First-principles data

NaBa2Cu3S5 in C2/m, no. 12 was studied in r²SCAN, harmonic, where its root-mean-square displacement of Ba along one axis at 298 K by r2SCAN equals 0.100 Å. barium trisulfide in P-42_1m, no. 113 (element: Ba) was studied in r²SCAN, harmonic, where its root-mean-square displacement of Ba along one axis at 298 K by r2SCAN equals 0.114 Å.